Calculated properties

According to DFT-PBEsol, Ir on the Pt site in L12 TiPt3 (1 of 24 replaced) has a density of states within about 0.4 eV of the Fermi energy of 0.633 states/eV per atom. At the optB88-vdW level, the (010) surface of Y6As5Bi [C2/m] (6.2 Å film) shows a density of states within about 0.2 eV of the Fermi energy of 0.467 states/eV per atom. At the DFT-HSE06 level, a neutral Sn monovacancy in tetragonal Sr2SnSb2 [P4/mbm, tetragonal] (30-atom simulation cell) shows a density of states within about 0.4 eV of the Fermi energy of 0.346 states/eV per atom. At the WC level, neutral C at an interstitial site in monoclinic MgPt2Si2 [C2/m, monoclinic] (30-atom simulation cell) shows a density of states within about 0.4 eV of the Fermi energy of 0.270 states/eV per atom. At the DFT-r2SCAN level, the (110) surface of TaRu2Fe [Fm-3m] (8.6 Å film) shows a WF of 4.70 eV. According to DFT-HSE06, a neutral Br monovacancy (site 1 of 2) in rhombohedral KNaSr2Br6 [R3, rhombohedral] (30-atom cell, chemical potentials of the pure elements) has a formation enthalpy of 4.33 eV. According to DFT (LDA), a neutral As monovacancy in orthorhombic SrAs [Immm, orthorhombic] (32-atom simulation cell) (remark: doubtful) has a total spin moment per cell of 0.438 Bohr magnetons and a maximum spin magnetic moment on a single atom of 0.030 Bohr magnetons. According to DFT-r2SCAN, neutral O at an interstitial site in tetragonal Cu2MnGeSe4 [I-42m, tetragonal] (32-atom simulation cell) has a maximum change in position of a host atom of 0.579 angstrom. At the SevenNet-l3i5 (machine-learned potential) level, the (110) tetragonal Fe2PtPdNi2 surface [P4/mmm, tetragonal] (3.7 Å thin film) shows a specific surface energy of 1.66 J/m2. At the DFT-HSE06 level, the (010) orthorhombic AgGaS2 surface (4.0 Å thin film) shows a nearest-neighbor distance averaged over all atoms of 2.252 angstrom, a height difference between the highest and lowest nuclei in the film of 3.095 angstrom and a minimum nearest-neighbour distance of 2.160 angstrom. According to SevenNet-0 (machine-learned potential), Cs on the Ba site in hexagonal BaSi2 [P6/mmm, hexagonal] (1 of 12 replaced) has a substitution energy of 1.58 eV. At the r²SCAN-L level, Mo substituting for Ta (site 2 of 4) in Ta4Nb4AsP7 [Cm] (1 in 8) (remark: doubtful: it includes the strain energy of another functional's geometry) shows a substitution energy of 0.69 eV. According to TPSS, orthorhombic CuMn2Sn2 [Pmma, orthorhombic] has a density of states within about 0.4 eV of the Fermi energy of 0.626 states/eV per atom, a spin polarization P close to the Fermi level of -22.91 % and a maximum spin magnetic moment on a single atom of 2.982 Bohr magnetons. At the MS0 level, Sb substituting for Hf in cubic Hf3N4 [I-43d] (1 in 12) (remark: doubtful: it includes the strain energy of another functional's geometry) shows a substitution energy of 7.32 eV. According to DFT-PBEsol, a (100)-oriented film of HfTiC2 (roughly 10 Å in thickness, a {110} face of the cubic parent, outermost titanium substituted with chromium) has a nearest-neighbor distance averaged over all atoms of 2.071 angstrom, a thickness t measured between outermost atomic centres of 7.809 angstrom and a nearest-neighbour distance from a substitution site to the rest of the slab of 1.884 angstrom. According to DFT-HSE06, Br substituting for S (5-fold site) in Y2OS2 [P21/c] (1 in 16) has a calculated maximum bandgap in the neighbourhood of the Fermi energy of 3.182 eV, a calculated HOMO-LUMO gap of 0.055 eV, a total spin moment per cell of 1 Bohr magnetons and a maximum spin magnetic moment on a single atom of 0.112 Bohr magnetons.